First-principles data

HSE12s predicts that the (100) facet of tetragonal Ag3Au4Pd in I4/mmm, no. 139 (8.1 Å thick layer) has a computed band-gap energy of 0.00 eV.
vdW-DF-C09 predicts that the (10-10) surface of Nb2PdAl3 in P63/mmc (13.5 Å film) has a WF of 3.86 eV.
In experiments on bulk TaNO (P21/c), the band gap is 2.5 eV (approximate value). r²SCAN gives the (110) facet of anatase-type TaNO (9.7 Å thick layer) a computed band-gap energy of 2.41 eV.
HSEsol predicts that the (100) facet of orthorhombic RbFr4Br5 in Immm, no. 71 (10.2 Å thick layer) has an ionisation energy of 6.08 eV.
r²SCAN gives the (110) facet of monoclinic RhRu5Ta6 in C2/m, no. 12 (8.1 Å thick layer) a mean NN distance of 2.601 Å, a separation of the film's two opposite outermost atomic planes of 7.217 Å and a minimum nearest-neighbour distance of 2.542 Å.
PBEsol predicts that the (11-20) facet of trigonal Ge3Si2C in P3m1, no. 156 (3.7 Å thick layer) has an ionisation energy of 4.77 eV.
rVV10 predicts that a P(Se) center (site 6 of 6) in monoclinic Mo3WSe6Te2 in Cm, no. 8 (on 1 of 12 sublattice sites) has a ΔE_sub of 0.94 eV.
PBEsol predicts that a neutral La vacancy in SrLa2AlO in P4/mmm (30-atom cell, from the pure elements) has an energy of formation of 1.36 eV.
r²SCAN gives a (001) surface slab of Bi4Sc5Se (thickness t ≈ 15 Å (ordered-cell indices)) a D(E) averaged from about 0.2 eV below to about 0.2 eV above E_F of 0.259 states/eV per atom.
r²SCAN gives a Nb(Pd) center in tetragonal Pd2Ti in I4/mmm, no. 139 (on 1 of 18 sublattice sites) a D(E) averaged from about 0.4 eV below to about 0.4 eV above E_F of 0.681 states/eV per atom.
r²SCAN predicts that an Au(Cd) center in monoclinic Cd2Si2PAs3 in C2, no. 5 (on 1 of 8 sublattice sites) has a unit-cell parameter a of 12.15 Å, a b of 5.888 Å, a c lattice constant of 5.846 Å, an avg. dopant–NN distance (4 neighbors) of 2.539 Å and a change in average atomic volume of -0.845 %.
r²SCAN predicts that an Al(Pt)^{0} center in tetragonal Al4Ni3Pt in I4/mmm, no. 139 (32-atom simulation cell) has a mean outward relaxation of the nearest neighbours around the defect of 0.049 Å and a largest host-atom relaxation distance of 0.073 Å.